Calculations on Cd4MnTe4Se (#82) with r2SCAN+rVV10 yield a density of 5.58 g/cm³, an energy above competing phases of 41 meV/atom and a cohesive energy of 2.71 eV/atom. With r²SCAN, we obtain for the (11-20) face of Cr2Mn3Ga (#164) a surface energy of 1.5 J/m².